First-principles data

ωB97X-D3(BJ) gives gaseous RuF2(OH)⁻ (quintet, anion of: difluoro(hydroxo)ruthenium) (remark: a ground state's spin is unsure) a shortest Ru–F bond length (central atom to ligand) of 1.986 Å, a center-to-ligand d_max(Ru–F) of 2.055 Å, a ruthenium–oxygen distance of 1.995 Å, a fluorine–ruthenium–fluorine angle of 111 degrees, a minimum F-Ru-O angle of 101 degrees and a widest angle at ruthenium between Ru–F and Ru–O bonds of 147 degrees.